Computed values

H-transfer step from adsorbed CHCHCHCHCHCC to the Mo(110) surface, CHCHCHCHCHCC* → CCHCHCHCHCC* + H* / optB88-vdW//rev-vdW-DF2 (remark: the same calculation in rev-vdW-DF2 missed its lab check) / activation barrier from the adsorbed reactant 0.53 eV
the reaction AlH(N(CH3)2)* → AlH* + N(CH3)2* on Al-terminated Al3Ti(110) / optB88-vdW//rev-vdW-DF2 (remark: the same calculation in rev-vdW-DF2 missed its lab check) / activation barrier from the adsorbed reactant 0.84 eV
PF₂(ads) → PF(ads) + F(ads) on Si-terminated NiSi₂(111) / optB88-vdW//rev-vdW-DF2 (remark: the same calculation in rev-vdW-DF2 missed its lab check) / activation barrier from the adsorbed reactant 0.70 eV
surface reaction CH₃N(C)CH₂CH₂N(CH₂)CH₃_ads → CH₃N(C)CH₂CH₂N(CH)CH₃_ads + H_ads on CoAl(110), Al/Co termination / rev-vdW-DF2 (remark: this method missed its lab check) / activation barrier from the adsorbed reactant 0.23 eV
CCHCHCHC* → CHCHCHC* + C* reaction on aluminum-terminated θ-CuAl₂(001) / optB88-vdW//rev-vdW-DF2 (remark: the same calculation in rev-vdW-DF2 missed its lab check) / activation barrier from the adsorbed reactant 1.32 eV
the reaction Ti(N(CH3)2)2Cp(NH)* → Ti(N(CH3)2)2(Cp)* + NH* on N/Ti-terminated TiN(100) / r2SCAN+rVV10//rev-vdW-DF2 (remark: the same calculation in rev-vdW-DF2 missed its lab check; only an estimate, as no saddle converged) / activation barrier from the adsorbed reactant 1.80 eV
reaction cyclo[CH2CH2CH2CH2CH]* → cyclo[CH2CH2CH2CHCH]* + H* on Ni/Si-terminated NiSi(010) (axes b < a < c) / optB88-vdW//rev-vdW-DF2 (remark: the same calculation in rev-vdW-DF2 missed its lab check) / activation barrier from the adsorbed reactant 1.05 eV
the reaction C6H6* → CHCHCHCHCHCH* on Ni(111) / RPBE//rev-vdW-DF2 / activation barrier from the adsorbed reactant 1.22 eV / energy of the transition state relative to the gas-phase reactant 1.22 eV
the reaction CCCCC* → CCCC* + C* on Al/Ir-terminated IrAl(110) / rev-vdW-DF2 (remark: this method missed its lab check) / activation barrier from the adsorbed reactant 2.03 eV
Ni(PF₃)₃* fragmentation step giving Ni(PF₃)₂* + PF₃* on a NiAl(110) slab with an Al/Ni mixed termination / r2SCAN+rVV10//rev-vdW-DF2 (remark: the same calculation in rev-vdW-DF2 missed its lab check; an earlier saddle may be higher) / activation barrier from the adsorbed reactant 0.21 eV
CH₃CHO(ads) → CH₃CO(ads) + H(ads) on Al-terminated RuAl(100) / r2SCAN+rVV10//rev-vdW-DF2 (remark: the same calculation in rev-vdW-DF2 missed its lab check) / activation barrier from the adsorbed reactant 0.72 eV / energy of the transition state relative to the gas-phase reactant -0.87 eV
Rh(211): cyclo[CCH(O)CH₂CH₂CCHCHCH]* → cyclo[C(O)CCHCHCHCCH₂CH₂]* + H* / RPBE//rev-vdW-DF2 / activation barrier from the adsorbed reactant 0.66 eV
reaction Ru(PhEt)(chd)* → Ru(cyclo[C(CHCH3)CHCHCHCHCH])(chd)* + H* on Ru(0001) precovered with 7.5 NH per nm², 1.59 nm² cell, PhEt: ethylbenzene, chd: 1,3-cyclohexadiene / optB88-vdW//rev-vdW-DF2 (remark: the same calculation in rev-vdW-DF2 missed its lab check on clean surfaces' barriers) / activation barrier from the adsorbed reactant 0.92 eV
splitting of surface-bound C₂H₂ into 2 surface-bound CH fragments on silicon-terminated CoSi₂(111) / r2SCAN+rVV10//rev-vdW-DF2 (remark: the same calculation in rev-vdW-DF2 missed its lab check; the saddle has no imaginary mode on a rigid slab) / activation barrier from the adsorbed reactant 2.41 eV / energy of the transition state relative to the gas-phase reactant -0.42 eV
reaction Ru(dmbd)(CO)* → Ru(dmbd)* + CO* on Ru/Si-terminated CsCl-type RuSi(110), dmbd: 2,3-dimethylbutadiene / RPBE//rev-vdW-DF2 / activation barrier from the adsorbed reactant 0.70 eV
surface reaction SiClOCH(CH₃)₂_ads → CH₃CH(CH₃)O_ads + SiCl_ads on C54 TiSi₂(111), Si termination / RPBE//rev-vdW-DF2 / activation barrier from the adsorbed reactant 1.08 eV